aqueous conversion of [Ti(C4H5O4)(OH)3(H2O)] (distorted octahedral, singlet, ligand bound by 2 carboxyl O, protonated at carboxyl O) to [Ti(C4H4O4)(OH)2(H2O)] (trigonal bipyramidal, singlet, ligand bound by 2 carboxyl O), balanced by liquid water; ligand, in any protonation state: succinate; r2SCAN-D4/SMD//B3LYP-D4 with no outer waters (remark: not checked against measurements); standard-state Gibbs free energy change (25 °C): 17.8 kJ/mol